Computed values

NH₂-terminated α-cristobalite SiO₂(101) (4.9 NH₂/nm²), band of the rock of CH3 bonded to Si (the highest in wavenumber of 3 such; 3 modes per cell) at the reacting site after the step N-H* + SiMe3(NMe2) → N-SiMe3* + HNMe2, 1.6 nm² cell by DFT (PBEsol) (remark: not checked against measurements; one of several forms of this termination; the product may have lower forms) → I_IR per cell (E ⊥ surface) 45 km/mol
Si(001)-(2×1):H surface, band of the rock of SiH2 bonded to two Si (the lower in wavenumber of 2 such; one mode per cell) at the reacting site before the step H* + H* → H2(g) (with both atoms from the first of two neighbouring top atoms that aren't dimerised (SiH-H and SiH-H); each site atom also has an outer H), 2.4 nm² cell by DFT (PBEsol) (remark: not checked against measurements; less sure, as it couples to atoms that were held; rough, from few k-points) → IR intensity per cell summed over both in-plane directions 18 km/mol
hydroxyl-terminated monoclinic HfO₂(1̄11) with 2.3 terminal and 2.3 bridged OH per nm², band of the O-C stretch of CH3 bonded to O (mixed with the rock of CH3 bonded to O; the higher in wavenumber of 2 such; one mode per cell) at the reacting site after the step O-H* + Hf(OMe)4 → O-Hf(OMe)3* + MeOH, 1.3 nm² cell by DFT (PBEsol) (remark: not checked against measurements; the product may have lower forms) → I_IR per cell (E ⊥ surface) 300 km/mol
hydroxylated α-Al₂O₃(0001) with a bridging OH density of 15.3 nm⁻², band of the bend of CH bonded to two C and Hf (the 7th highest in wavenumber of 8 such; one mode per cell) at the reacting site after the step O-H* + Hf(MeCp)2Me(OMe) → O-Hf(MeCp)2(OMe)* + CH4, 1.4 nm² cell by DFT (PBEsol) (remark: not checked against measurements; the product may have lower forms) → I_IR per cell (E ⊥ surface) 9.7 km/mol
amorphous Si3N4 with 4.3 NH2 and 4.3 NH per nm², band of the symmetric N-H stretch of hydrogen-bonded NH2 bonded to Si (mixed with the antisymmetric N-H stretch of weakly hydrogen-bonded NH2 bonded to Si; one mode per cell), 1.2 nm² cell by DFT (PBEsol) (remark: not checked against measurements; one small patch, and a learned potential made the glass) → I_IR per cell (E ⊥ surface) 2.2 km/mol
saturated AlN(101̄0) with one Al–NH₂ bond per topmost Al and one N–H bond per topmost N, band of the symmetric N-H stretch of weakly hydrogen-bonded NH2 bonded to Al (4 modes per cell) at the reacting site before the step N-H* + Hf(NMe2)4 → N-Hf(NMe2)3* + HNMe2, 0.9 nm² cell by DFT (PBEsol) (remark: not checked against measurements; rough, from few k-points) → IR intensity per cell summed over both in-plane directions 820 km/mol
Si0.5Ge0.5(100)-(2×1), with one H on each dimer atom, band of the antisymmetric deformation of CH3 bonded to Si (6 modes per cell) at the reacting site after the step Si-H* + SiMe3(NMe2) → Si-SiMe3* + HNMe2, 1.2 nm² cell by r2SCAN+rVV10 (remark: not checked against measurements; this method's intensities are noisy on Si and Ge, and weak ones by twofold or more; one random arrangement of the alloy; the product may have lower forms) → I_IR per cell (E ⊥ surface) 13 km/mol
bare Ru(0001), band of the C-H stretch of CH bonded to two C and Ru (the lower in wavenumber of 2 such; 2 modes per cell) at the reacting site after the step aniline → NHPh* + H* (aniline dissociates at a bond to H), 1.0 nm² cell by rev-vdW-DF2 (remark: not checked against measurements; the product may have lower forms) → I_IR per cell (E ⊥ surface) 0.2 km/mol